First-principles data

| crystal | space group | system | method | density of states N(E) averaged over approximately EF ± 0.4 eV [states/eV per atom] |
|---|---|---|---|---|
| L12 Ni3Sn | Pm-3m | Ge substituting for Ni, 1 in 24 | r2SCAN+rVV10 | 0.563 |
| Cu7Zn | Fm-3m | - | r2SCAN+SOC | 0.278 |